vacancy-ordered double perovskite cesium hexachlorostannate, biaxial ε∥ = -1.5%, (001) plane
functional: AM05
E_strained − E_unstrained: 0.818 meV per atom
mean in-plane stress (negative in compression): -0.212 GPa

tetragonal zinc fluoride, +1.6% uniaxial deformation along [100]
functional: PBEsol
E_strained − E_unstrained: 0.364 meV per atom
uniaxial normal stress (compression negative): 0.743 GPa

wurtzite HgTe [P63mc], -1.2% biaxial strain in the (11-20) plane
functional: PBE
E_strained − E_unstrained: 1.745 meV per atom
mean in-plane stress (negative in compression): -0.639 GPa

Ba2TiSnO6 [P4mm, #99], biaxial ε∥ = +1%, (001) plane
functional: PBE
E_strained − E_unstrained: 2.256 meV per atom
mean in-plane stress (negative in compression): 2.641 GPa

tetragonal lithium indium oxide, biaxially strained by +2.4% in the (001) plane, cell otherwise fixed
functional: AM05
E_strained − E_unstrained: 11.39 meV per atom
mean in-plane stress (negative in compression): 6.295 GPa

BST50 (BaSrTi2O6) [P4/mmm, #123], biaxial ε∥ = +2.4%, (100) plane
functional: rigid-ion Morse (force field)
E_strained − E_unstrained: 9.349 meV per atom
mean in-plane stress (negative in compression): 4.849 GPa

Ba2ZrTiO6 [P4mm, #99], biaxial ε∥ = -2%, (001) plane
functional: PBE
E_strained − E_unstrained: 11.25 meV per atom
mean in-plane stress (negative in compression): -6.187 GPa

elpasolite Cs2LiYCl6 [Fm-3m], -1% uniaxial strain along [110]
functional: PBEsol
E_strained − E_unstrained: 0.291 meV per atom
uniaxial normal stress (compression negative): -0.341 GPa

tiemannite (mercury selenide), biaxial ε∥ = +1.2%, (111) plane
functional: MACE-MPA-0 (machine-learned potential)
E_strained − E_unstrained: 2.074 meV per atom
mean in-plane stress (negative in compression): 0.889 GPa

Si2CN4 [Aea2, #41], biaxial ε∥ = +1%, (001) plane
functional: GFN1-xTB (tight binding)
E_strained − E_unstrained: 2.881 meV per atom
mean in-plane stress (negative in compression): 3.211 GPa

B4P2AsSb [Pmm2], -1% uniaxial strain along [001]
functional: LDA
E_strained − E_unstrained: 1.092 meV per atom
uniaxial normal stress (compression negative): -2.550 GPa

quartz-type germanium dioxide, biaxially strained by +3% in the (0001) plane, cell otherwise fixed
functional: PBEsol
E_strained − E_unstrained: 4.624 meV per atom
mean in-plane stress (negative in compression): 2.109 GPa

LaYO3 [P-3m1], +1.5% biaxial strain in the (0001) plane
functional: PBEsol
E_strained − E_unstrained: 4.873 meV per atom
mean in-plane stress (negative in compression): 3.617 GPa

yttrium orthoaluminate (YAlO3) [R32, #155], -1.2% uniaxial deformation along [1-100]
functional: MACE-MPA-0 (machine-learned potential)
E_strained − E_unstrained: 1.183 meV per atom
uniaxial normal stress (compression negative): -2.706 GPa

ordered Ge0.25Si0.75 [P3m1, #156], biaxial ε∥ = +1%, (10-10) plane
functional: PBE
E_strained − E_unstrained: 2.535 meV per atom
mean in-plane stress (negative in compression): 1.878 GPa

TaVN2 [P-6, #174], biaxial ε∥ = -1%, (0001) plane
functional: PET-OMAD-S (machine-learned potential)
E_strained − E_unstrained: 4.185 meV per atom
mean in-plane stress (negative in compression): -6.539 GPa